* tetragonal Sr2RhO4 in I4/mmm, (001) surface plane, O-terminated, with Sr beneath: DFT-r2SCAN O surface-atom displacement along the outward normal, referenced to the slab center 0.00 angstrom
* Li2Ti6O13 in C2/m, (20-1) surface, ending in Li (out of LiO) over O, O (out of LiO) and Ti: DFT-r2SCAN Li surface-atom displacement along the outward normal, referenced to the slab center 0.04 angstrom
* tetragonal La5Zn2Sn in I4/mcm, (101) surface plane, terminated by a half layer of La, with La and Zn beneath: DFT-r2SCAN La surface-atom displacement along the outward normal, referenced to the slab center -0.24 angstrom
* LaSn2 in Cmmm, (001) surface, ending in half a plane of La2Sn over 3 Sn: DFT-r2SCAN La surface-atom displacement along the outward normal, referenced to the slab center -0.22 angstrom, Sn surface-atom displacement along the outward normal, referenced to the slab center -0.09 angstrom
* orthorhombic SmCoO3, (100) surface plane, terminated by 2 O, with Sm beneath: r²SCAN+U O surface-atom displacement along the outward normal, referenced to the slab center -0.17 angstrom
* Ti3Zn2O in P4132, (100) surface, ending in Ti over Zn: DFT-r2SCAN Ti surface-atom displacement along the outward normal, referenced to the slab center -0.11 angstrom
* orthorhombic Y4GeO8 in Pnma, (010) surface plane, O-terminated, with O, Y and Y2GeO4 beneath: DFT-r2SCAN O surface-atom displacement along the outward normal, referenced to the slab center -0.95 angstrom
* orthorhombic Y3Mg2Ir2PdZn in Amm2, (010) surface plane, Y-terminated, with Ir beneath: DFT-r2SCAN Y surface-atom displacement along the outward normal, referenced to the slab center -0.09 angstrom